1. kotulskite (palladium monotelluride), Ru_Pd center, 1/16 substitution: HSE06 hybrid DFT DOS within ~0.4 eV of E_F 0.413 states/eV per atom